- gas-phase reaction Se(OEt)2 + H2O → Se(OH)(OEt) + EtOH: PBE0-D3(BJ) modulus of the imaginary harmonic frequency of the transition structure 148 cm-1, internuclear distance of the partially broken O-H bond in the activated complex 1.576 angstrom, internuclear distance of the partially broken Se-O bond in the activated complex 2.136 angstrom, O···H separation in the TS structure for the nascent bond 1.005 angstrom, Se···O separation in the TS structure for the nascent bond 2.020 angstrom
- gas-phase reaction AlH(CH3)2 → AlH(CH2) + CH4: PBE0-D3(BJ) ν‡ (magnitude of the imaginary frequency) 1371 cm-1, carbon-hydrogen distance in the activated complex (bond being broken) 1.649 angstrom, aluminum-carbon distance in the activated complex (bond being broken) 2.178 angstrom, TS C···H distance (bond formation) 1.361 angstrom
- gas-phase reaction Sr(C5Me5)2 + HF → Sr(C5Me5)F + C5Me5H: PBE0-D3(BJ) modulus of the imaginary harmonic frequency of the transition structure 441 cm-1, internuclear distance of the partially broken F-H bond in the activated complex 1.102 angstrom, internuclear distance of the partially broken Sr-C bond in the activated complex 2.962 angstrom, C···H separation in the TS structure for the nascent bond 1.481 angstrom, Sr···F separation in the TS structure for the nascent bond 2.425 angstrom
- gas-phase reaction SiH2Me2 + NH3 → SiHMe2(NH2) + H2: PBE0-D3(BJ) modulus of the imaginary harmonic frequency of the transition structure 1241 cm-1, internuclear distance of the partially broken N-H bond in the activated complex 1.181 angstrom, internuclear distance of the partially broken Si-H bond in the activated complex 1.927 angstrom, transition-state H-H bond length (bond being formed) 1.178 angstrom, Si···N separation in the TS structure for the nascent bond 1.893 angstrom
- gas-phase reaction TeF2 + H2O → TeF(OH) + HF: PBE0-D3(BJ) modulus of the imaginary harmonic frequency of the transition structure 453 cm-1, internuclear distance of the partially broken O-H bond in the activated complex 1.108 angstrom, internuclear distance of the partially broken Te-F bond in the activated complex 2.227 angstrom, F···H separation in the TS structure for the nascent bond 1.271 angstrom, Te···O separation in the TS structure for the nascent bond 2.099 angstrom
- gas-phase reaction SiF3(OiPr) → SiHF3 + Me2CO: PBE0-D3(BJ) modulus of the imaginary harmonic frequency of the transition structure 504 cm-1, internuclear distance of the partially broken C-H bond in the activated complex 1.676 angstrom, internuclear distance of the partially broken Si-O bond in the activated complex 1.879 angstrom, Si···H separation in the TS structure for the nascent bond 1.568 angstrom
- the gas-phase reaction SiH3(SiMe3) → SiH2 + SiHMe3: ωB97M-V modulus of the imaginary harmonic frequency of the transition structure 347 cm-1, internuclear distance of the partially broken Si-H bond in the activated complex 1.615 angstrom, breaking Si-Si bond length in the transition state 2.432 angstrom, Si···H separation in the TS structure for the nascent bond 1.772 angstrom
- gas-phase reaction Cr(hfac)3 + H2O → Cr(OH)(hfac)2 + Hhfac, hfac: hexafluoroacetylacetonato: PBE0-D3(BJ) modulus of the imaginary harmonic frequency of the transition structure 336 cm-1, internuclear distance of the partially broken O-H bond in the activated complex 1.518 angstrom, internuclear distance of the partially broken Cr-O bond in the activated complex 2.134 angstrom, O···H separation in the TS structure for the nascent bond 1.060 angstrom, Cr···O separation in the TS structure for the nascent bond 1.880 angstrom
- gas-phase reaction AlEt3 + NH3 → AlEt2(NH2) + C2H6: PBE0-D3(BJ) modulus of the imaginary harmonic frequency of the transition structure 1433 cm-1, internuclear distance of the partially broken N-H bond in the activated complex 1.319 angstrom, internuclear distance of the partially broken Al-C bond in the activated complex 2.184 angstrom, C···H separation in the TS structure for the nascent bond 1.443 angstrom, Al···N separation in the TS structure for the nascent bond 1.927 angstrom
- gas-phase reaction Al(CH3CH(CH2)CH3)2(hfac) → AlH(CH3CH(CH2)CH3)(hfac) + CH3C(CH2)CH3, hfac: hexafluoroacetylacetonate: PBE0-D3(BJ) ν‡ (magnitude of the imaginary frequency) 597 cm-1, carbon-hydrogen distance in the activated complex (bond being broken) 1.625 angstrom, aluminum-carbon distance in the activated complex (bond being broken) 2.163 angstrom, TS Al···H distance (bond formation) 1.678 angstrom
- gas-phase reaction La(OtBu)3 + H2O → La(OH)(OtBu)2 + tBuOH: PBE0-D3(BJ) modulus of the imaginary harmonic frequency of the transition structure 784 cm-1, internuclear distance of the partially broken O-H bond in the activated complex 1.205 angstrom, internuclear distance of the partially broken La-O bond in the activated complex 2.400 angstrom, O···H separation in the TS structure for the nascent bond 1.220 angstrom, La···O separation in the TS structure for the nascent bond 2.462 angstrom
- the gas-phase reaction Cd(NMe2)2 → CdH(NMe2) + MeN=CH2: PBE0-D3(BJ) modulus of the imaginary harmonic frequency of the transition structure 817 cm-1, internuclear distance of the partially broken C-H bond in the activated complex 1.515 angstrom, internuclear distance of the partially broken Cd-N bond in the activated complex 2.297 angstrom, Cd···H separation in the TS structure for the nascent bond 1.874 angstrom